{"formula": "Ta2NbN3", "sg": "P-6, hexagonal", "case": "biaxially strained by +0.75% in the (0001) plane", "xc": "DFT (r2SCAN)", "mean density of states in a window of roughly ±0.2 eV centred on EF [states/eV per atom]": 0.097, "elastic strain energy [meV per atom]": 2.469, "average in-plane normal stress (+ tensile, − compressive) [GPa]": 4.796}
{"formula": "hexagonal hafnium diboride", "xc": "hybrid DFT (HSE06)", "mean density of states in a window of roughly ±0.2 eV centred on EF [states/eV per atom]": 0.082}